Simulation summary

Within RPBE, diffusion of the interstitial H along the Σ5 (210)[001] symmetric tilt grain boundary in rock-salt TiN (remark: not checked against measurements) is found to have a segregation energy from the same defect in bulk TiN (negative if bound) of -2.49 eV.